r2SCAN on r2SCAN+rVV10 geometries gives a surface Co atom (bonded to H and 9 Co; level with the adsorbate-free surface's top heavy atom; one of 2 alike) beside the adsorbed product of the step H2O → OH* + H* (H2O dissociates at a bond to H) on clean Co(0001) surface (coverage 1.19 per nm²) (remark: the product may have lower forms) a Co Bader charge (ground state) of 0.07 e, a final-state partial charge on Co from Bader analysis, including the charge of the core hole of -0.05 e, a spin magnetic moment localised on the cobalt site in the ground state (GS) of 1.84 Bohr magnetons and a μ_spin(Co) with the core hole of 0.49 Bohr magnetons.